Calculations on the yttrium–vacancy complex (Y(La)–Vac(O)) in hexagonal lanthanum(III) oxide [P-3m1] (charge-state-specific ground-state geometry) with DD-r²SCAN (remark: the supercell may bias an open shell's anisotropy; not checked against measurements) yield a formation energy shift per percent of tensile biaxial (001) strain, q = +1, at EF = EV of 23 meV/%, a minimum ∂E_form/∂ε over orientations, uniaxial tension along [100] with lateral relaxation, charge state +1, Fermi level at Ev of -1 meV/% and a formation energy change per unit tensile strain under [100] uniaxial stress, highest value over orientations, q = +1, EF at the valence band maximum of 15 meV/%.
With r2SCAN, we obtain for Si on Hf's site next to W on Hf's site in HfZrO4 [Pc] (an ordered alloy, in its lowest form at each charge) (remark: the supercell may bias an open shell's anisotropy; not checked against measurements) a formation energy shift per percent of tensile biaxial (001) strain, q = +1, at EF = EV of -64 meV/% and a strain derivative of the defect formation energy under uniaxial tension along [100], charge state +1, Fermi level at the VBM of -91 meV/%.